TiVW2N4 [Pmm2] by MACE-MPA-0 (machine-learned potential) -> formation energy -0.77 eV/atom